{"formula": "Ba2LaRuO6", "sg": "R-3", "case": "neutral La-on-Ba antisite, 30-atom cell, from the pure elements", "xc": "PBEsol", "remark": "not the ground state", "E_form [eV]": -1.37}